Simulation summary

MnVSn2Se8 in P-1 by rev-vdW-DF2 (remark: not the ground state; doubtful: it includes the strain energy of another functional's geometry) → E_form -0.4 eV/atom